Calculated properties

Within r2SCAN meta-GGA, argon on the ruthenium site in cubic RuAl [Pm$\bar{3}$m] (remark: not checked against measurements; may not be converged with the cell's size) is found to have a formation energy relative to the most stable Ar site in the extreme Ru-rich limit, where a native defect has zero formation energy of 0.00 eV, a formation energy relative to the most stable Ar site in the extreme Al-rich limit, where a native defect has zero formation energy of 0.00 eV and a formation energy above that of the most favorable Ar site, for chemical potentials at the middle of their allowed range of 0.00 eV.

Argon on the silicon site in cubic CoSi [P2$_1$3] was studied in r2SCAN meta-GGA (remark: not checked against measurements; it's magnetic in only some functionals), where its formation energy relative to the most stable Ar site in the extreme Co-rich limit, where a native defect has zero formation energy equals 0.00 eV, its formation energy relative to the most stable Ar site in the extreme Si-rich limit, where a native defect has zero formation energy equals 0.29 eV and its formation energy above that of the most favorable Ar site, for chemical potentials at the middle of their allowed range equals 0.00 eV.